Calculated properties

Fe<sub>7</sub>GaAl<sub>4</sub> (10-10) surface in #164, slab thickness = 3.5 Å; HSE06; magnetization M: 1.59 Bohr magnetons per atom
zinc sulfide in #21; r²SCAN+D3(BJ); isotropic shear modulus μ (Hill approximation): 45.12 GPa; E<sub>Hill</sub>: 116.0 GPa; Poisson's ratio (Hill): 0.285 [measured: ZnS (F-43m): Young's modulus = 73.8 GPa (multispectral grade, hot isostatically pressed); ZnS (phase not stated): Poisson's ratio = 0.29; ZnS (sphalerite, F-43m): shear modulus = 32.3 GPa (isotropic polycrystal average)]
CoPdNi<sub>4</sub> (11-20) surface in #156, slab thickness = 7.6 Å; HSE06 (remark: doubtful: the run may have ended in a false, metastable or unconverged electronic or spin state); magnetization M: 0.97 Bohr magnetons per atom
SrTcO<sub>3</sub> (1 0 0) surface in #12, slab thickness = 6.1 Å; SOGGA; computed minimum direct band gap: 0.694 eV
InGa<sub>3</sub>AlP<sub>5</sub> (0 1 0) surface in #8, slab thickness = 7.8 Å; r²SCAN+D4; surface formation energy: 0.99 J/m^2
In<sub>2</sub>GaN<sub>3</sub> in #115, Sn at the In position (site 3 of 3), 1-in-16 replacement; rev-vdW-DF2; computed occupied-unoccupied gap: 0.000 eV
CaMgZn<sub>2</sub>Al in #119; r2SCAN; a-axis lattice constant: 4.259 Å; c: 11.35 Å; mass density: 3.585 g cm⁻³; average nearest-neighbor distance: 2.699 Å; minimum interatomic distance: 2.451 Å
Pd<sub>6</sub>NiSn in #123; PBEsol; average volume per atom: 14.6 Å³ per atom
Zr<sub>3</sub>Ta<sub>2</sub>Ge<sub>3</sub> in #193, neutral Ta monovacancy, vs. pure elements, 32 atoms/cell; HSE06 (remark: doubtful: it includes the strain energy of another functional's geometry); energy of formation: 2.05 eV
H<sub>2</sub>CoO<sub>2</sub> in #164, freestanding sheet, 3L; r²SCAN+rVV10+SOC; computed E<sub>g</sub>: 0.00 eV
RuRh<sub>2</sub>Ga<sub>3</sub> (1 0 1) surface in #123, slab thickness = 8.5 Å; HISS; computed E<sub>g</sub>: 0.00 eV
InBP<sub>2</sub> (11-20) surface in #156, slab thickness = 5.4 Å; PBEsol; ionization potential (IP): 4.93 eV
K3CuC4N4 in R3c, neutral C vacancy (3-fold site), 48-atom cell, from the pure elements; HSE06 (remark: doubtful: it includes the strain energy of another functional's geometry); energy of formation: 3.40 eV
ZrNi<sub>5</sub>B<sub>2</sub> (1 0 0) surface in #71, slab thickness = 8.4 Å; r²SCAN+rVV10; electron work function: 4.51 eV
TiTaSi in P31m, Ge substituting for Si (6-fold site), 1 in 9; LDA (remark: doubtful: it includes the strain energy of another functional's geometry); ΔE<sub>sub</sub>: 0.45 eV
Pd<sub>3</sub>Au<sub>3</sub>Ag in #176, neutral Ag-on-Pd antisite defect, vs. pure elements, 28 atoms/cell; r2SCAN; energy of formation: -0.17 eV
KNaTl<sub>2</sub>Br<sub>4</sub> in #10, Cd at the Tl position (site 1 of 2), 1-in-8 replacement; PBEsol; ΔE<sub>sub</sub>: 1.53 eV
Mo2SSe3 in P3m1; r²SCAN+D3(BJ); computed largest spacing between adjacent energy levels near the Fermi level: 0.847 eV; computed occupied-unoccupied gap: 0.847 eV
YSiTe3 in P-31m, sheet, 2 layers; r²SCAN+D3(BJ); cleavage energy E<sub>cl</sub>: 0.27 J/m^2
Mo<sub>2</sub>Ru<sub>3</sub>Co<sub>3</sub> in #187, Nb at the Mo position (site 2 of 2), 1-in-6 replacement; PBEsol; ΔE<sub>sub</sub>: -0.25 eV
chalcopyrite CuBSe<sub>2</sub>, Ta at the Cu position, 1-in-8 replacement; LDA (remark: doubtful: it includes the strain energy of another functional's geometry); ΔE<sub>sub</sub>: 3.73 eV
Cs<sub>2</sub>HfCl<sub>4</sub>Br<sub>2</sub> (1 1 0) surface in #12, slab thickness = 12.7 Å; revTPSS; E<sub>vac</sub> − E<sub>CBM</sub>: 2.17 eV
Zr<sub>2</sub>Ti<sub>3</sub>Si<sub>4</sub> in #14, Ge at the Si position (next to 1 Si, 5 Ti and 3 Zr), 1-in-16 replacement; r2SCAN; a-axis lattice constant: 6.830 Å; lattice parameter b: 6.825 Å; c: 6.644 Å; average of the 9 shortest interatomic distances from the doping site: 2.675 Å; atomic volume change ΔΩ/Ω<sub>0</sub>: 0.315 %
TiTaW<sub>4</sub> in #65; PET-OMAD-S (machine-learned potential); isotropic shear modulus μ (Hill approximation): 82.24 GPa; E<sub>Hill</sub>: 220.5 GPa; Poisson's ratio (Hill): 0.341; polycrystalline longitudinal sound velocity: 4.514 km s⁻¹; transverse elastic wave velocity in the polycrystal: 2.219 km s⁻¹; Debye temperature from elastic constants: 294.5 K
Ru<sub>5</sub>Sn<sub>7</sub> in #107, Bi at the Sn position (site 3 of 3), Bi doping level: 14.3%; vdW-DF3-opt1 (remark: doubtful: the average over energy may be far from the value at the Fermi level itself, and can even change the other way); DOS within ~0.4 eV of E<sub>F</sub>: 0.724 states/eV per atom
Cs2K2CdP2 in R-3m, (11-20) surface, 8.6 Å film; r2SCAN; E<sub>vac</sub> − E<sub>CBM</sub>: 1.98 eV
Zn<sub>3</sub>CdHg<sub>4</sub>Te<sub>8</sub> in #8; PET-OMAD-S (machine-learned potential); frequency of the highest optical mode at Γ in the computed cell: 179.4 cm⁻¹; energy of mixing ΔE<sub>mix</sub> (reference states: CdHgTe<sub>2</sub> and ZnHgTe<sub>2</sub>, both in space group P3m1): 1.281 meV/atom
Sc<sub>2</sub>Ir<sub>3</sub>Rh<sub>3</sub>B<sub>4</sub> in #10; LDA; DOS within ~0.4 eV of E<sub>F</sub>: 0.436 states/eV per atom
Sc<sub>2</sub>Pt<sub>8</sub>As in #123, neutral Pt monovacancy (site 3 of 3), 33 atoms per supercell; r2SCAN; mean radial shift ⟨Δr⟩ of the defect's first neighbours (negative if inward): -0.033 Å; maximum host-atom displacement: 0.067 Å
radium oxide in #225, Y at the Ra position, 1-in-16 replacement; r2SCAN; a-axis lattice constant: 5.663 Å; average of the 6 shortest interatomic distances from the doping site: 2.397 Å; atomic volume change ΔΩ/Ω<sub>0</sub>: -3.546 %
NiCu8Ga6 in R-3; PBEsol (remark: without LO-TO splitting); ω<sub>max</sub>(Γ): 253 cm⁻¹
NbSn<sub>2</sub>S<sub>6</sub>, neutral Nb monovacancy in a sheet, 36 atoms per supercell; r2SCAN; DOS within ~0.4 eV of E<sub>F</sub>: 0.400 states/eV per atom